TiNbV4 in #216 by GGA-PBE → magnetic moment per atom 0.00 μB per atom
BaMnPF in #129 by r2SCAN+rVV10 → crystallographic density D_x 4.95 g/cc, formation energy with respect to competing phases -19 meV per atom, cohesive energy E_c 4.79 eV/atom